Simulation summary

Task: estimate the optB88-vdW//rev-vdW-DF2 result for the COOH* → CO₂* + H* step on the (101) face of Al/Cu-terminated θ-CuAl₂ (remark: not checked against measurements).
Answer: surface reaction energy ΔE, each adsorbate in its own cell -0.40 eV

Q: What does r2SCAN on HSE06 geometries give for a native oxygen interstitial paired with a native oxygen interstitial in polar orthorhombic HfO₂ (Pca2₁) (charge +1, spin 1/2, about C1 symmetry, nucleus: O with 3 Hf at 2.07 to 2.16 Å, 2.63 Å from the atom with the most spin) (remark: this charge is never the stable one; the electron may be partly the host's own)?
A: The ¹⁷O CQ is 2.05 MHz and the net spin within the atom's Voronoi cell is 0.019 electrons.

Q: What does harmonic transition-state theory on r2SCAN+rVV10//rev-vdW-DF2 give for the surface reaction of adsorbed Si₃H₈ with adsorbed Br, giving adsorbed SiH₃SiH₂SiH₂ and HBr, on Si-terminated tetragonal WSi₂(112) carrying 6.4 pre-adsorbed Br per nm² (in-plane cell area 1.24 nm²) (remark: the same calculation in rev-vdW-DF2 missed its lab check on clean surfaces' barriers; the surface itself rearranges; the layer rearranges into a lower form than its reference; the layer has a lower arrangement that the search missed; the barrier may be too high, as the path starts above the reactants' lowest state; the layer rearranges into a higher form than its reference, and a lower one may exist)?
A: The log₁₀(k_−1/s⁻¹), reverse step, per site with θ = 1 for each reacting adsorbate, T = 300 °C is 2.7.

Task: estimate the HSE06 result for a technetium atom occupying an aluminum lattice site in α-Al₂O₃ (R3̄c) (spin magnetic moments of 1 and 2 μB in charge states +3 and +2, respectively) (remark: such values missed their lab check).
Answer: emission FWHM at 0 K for electron capture in charge state +3 0.70 eV

Q: What does rev-vdW-DF2 give for a single Re adatom on F-terminated Si(111) (one F per surface Si atom) (remark: the same calculation in r2SCAN+rVV10 missed its lab check on metal adatoms; the adatom is metastable, as it's lower once it enters or rearranges the surface; an idealized termination)?
A: The atomic adsorption energy with respect to the isolated atom (negative means binding) is -4.079 eV.

Task: estimate the optB86b-vdW on r2SCAN geometries result for Re migration by the vacancy mechanism in Ti2AlN (P63/mmc) (on Al's site, paired with a vacancy of Al) (remark: not checked against measurements; activation energies built on it missed their lab check).
Answer: migration energy in the (001) plane 1.03 eV and highest saddle-point energy for solute jumps, relative to the most stable solute–vacancy pair 1.03 eV

Q: What does PBEsol ΔSCF on r2SCAN geometries give for a tantalum atom occupying a hafnium lattice site paired with a missing hafnium atom in HfZrO₄ (hafnium zirconium oxide) (Pc) (polar orthorhombic phase, Hf and Zr in alternate (001) planes, charge -1, atom: O with 1 O at 1.48 Å and 1 Zr at 2.14 Å, 1.7 Å from the defect) (remark: such values missed their lab check)?
A: The O 1s XPS chemical shift vs. the equivalent site in the defect-free crystal is 1.14 eV and the O 1s core-level shift with respect to the site-averaged pristine bulk value is 0.91 eV.

Q: What does r2SCAN+rVV10 give for a gain peak (mostly the O-H stretch of weakly hydrogen-bonded OH bonded to Hf and Si) in the infrared difference spectrum (after less before, reacting groups only, field normal to the surface, 20 cm-1 line width) of the step B-O-H* + HfCl4 → B-O-HfCl3* + HCl (earlier: BCl3 binds at O-H and loses Cl as HCl, then H2O replaces the grafted group's Cl with OH, releasing HCl (twice)) on α-cristobalite SiO2(101) with 4.9 single silanols per nm² (1.6 nm² cell) (remark: such values missed their lab check in r2SCAN+rVV10; the product may have lower forms)?
A: The wave number (harmonic) is 3614 cm^-1.

Q: What does RPBE give for a lone Co adatom on the Ag-alloyed Ru(0001) surface, with Ag in 25% of top-layer sites (remark: the same calculation in r2SCAN+rVV10 missed its lab check on metal adatoms; the added element's arrangement is assumed)?
A: The atomic adsorption energy with respect to the isolated atom (negative means binding) is -3.742 eV.

Task: estimate the HSE06 ΔSCF on r2SCAN+rVV10 geometries result for a surface In atom (bonded to 5 O, and to F of the adsorbate; 1.2 Å below the adsorbate-free surface's top heavy atom; one of 4 alike) beside reacted MoF6 (split into F5MoO (with O from the slab, on In) and F (on In)) on bare bixbyite In2O3(111) (coverage 0.56 per nm²) (remark: its lab check passed, but had no case like this; its calibration, in a metal, may not carry over; other products may be lower).
Answer: EB(In 3d5/2) (adsorbate-free surface E_vac = 0, calibrated to one experimental line) 449.59 eV

Task: estimate the r2SCAN+rVV10 result for the band of the rock of CH3 bonded to two Si (mixed with the umbrella of CH3 bonded to two Si; one mode per cell) at the reacting site after the step SiMe3(NMe2) → SiMe3* + NMe2* on pristine (0001) face of beta-Si₃N₄ (in-plane cell area of 1.5 nm²) (remark: not checked against measurements; the product may have lower forms).
Answer: absolute IR intensity A per cell (E-field perpendicular to the surface) 0.4 km/mol

Q: What does RPBE//rev-vdW-DF2 give for CH₂C(O)CHCC adsorbed on the Al/Ru termination of RuAl(110) (remark: the same calculation in rev-vdW-DF2 missed its lab check)?
A: The energy of formation from CH₄(g), H₂O(g) and H₂(g) is 7.37 eV.

Q: What does RPBE on r2SCAN geometries give for the Al knock-on in AlN (aluminum nitride) (P6₃mc) (wurtzite, PKA bonded to 4 N, 192-atom supercell at 0 K, recoil along [-0.52 1 -0.48 0.13], 41° from the nearest bond direction, impact parameter 0.4 Å to the Al atom 3.1 Å ahead, single trajectory at 61.6 eV recoil energy) (remark: not checked against measurements)?
A: The max. PE over trajectory frames (perfect lattice taken as zero) is 45.06 eV.

Q: What does DD-r2SCAN give for a zinc atom occupying an yttrium lattice site in cubic Y₂O₃ (Ia3̄) (Y site, CN = 6 (O), d_avg = 2.28 Å, M = 0 μB (q = -1), 1 μB (q = -2)) (remark: it has rearranged away from the named sites; one charge is never the lowest (negative U); one vibration describes it poorly; such values missed their lab check)?
A: The electron–phonon coupling strength (Huang–Rhys factor) in charge state -1, from the geometry of charge state -2 is 81, the 1D effective phonon energy ħΩ, charge -1, -1/-2 CCD is 20 meV and the 1D effective phonon energy ħΩ, charge -2, -1/-2 CCD is 20 meV.

Q: What does harmonic transition-state theory on optB88-vdW//rev-vdW-DF2 give for the elementary step MoCl₅* → MoCl₄* + Cl* on the Si termination of Mo₃Si(110) at 14.8 nm⁻² H precoverage (in-plane cell area 1.35 nm²) (remark: the same calculation in rev-vdW-DF2 missed its lab check on clean surfaces' barriers; the layer rearranges into a higher form than its reference, and a lower one may exist; a lower path, on which other bonds change too, may exist; any barrier to entering the layer is left out; may be too fast, as any rise to the separated fragments isn't counted)?
A: The log10 of the reactive uptake coefficient at 300 °C, excluding site blocking by the layer is 0.0.

Task: estimate the r2SCAN result for a Zn atom (bonded to 4 O; 3.46 Å from the defect) at interstitial H (charge +1; as a hydroxyl; nearest metals In at 2.5 Å, In at 2.6 Å, In at 2.8 Å, In at 2.9 Å and Ga at 3.1 Å) in amorphous In-Ga-Zn oxide (In:Ga:Zn = 2:3:1) (remark: not checked against measurements; a learned potential made the glass; without the cell's charged background, about 0.2 eV higher per unit of positive charge; with the core hole its sign may differ).
Answer: initial-state contribution to the Zn 1s binding energy shift from the average over Zn atoms in the defect-free film 0.38 eV and initial-state Zn 1s core-level binding energy shift relative to the same atom in the defect-free structure 0.08 eV